First-principles data

Calculations on Eu2SeTe (R-3m, rhombohedral) ((0001) biaxial strain, ε = +0.8%) with DFT-PBE (remark: doubtful) yield a D(E) averaged from about 0.2 eV below to about 0.2 eV above EF of 0.622 states/eV per atom and a spin polarisation in the vicinity of the Fermi level of 86.44 %.
Calculations on WC-type NbN ((0001) biaxial strain, ε = -0.8%) with DFT-PBE yield a D(E) averaged from about 0.2 eV below to about 0.2 eV above EF of 0.108 states/eV per atom, a strain energy per atom of 3.306 meV per atom and a half-trace of the in-plane stress tensor (compression negative) of -6.021 GPa.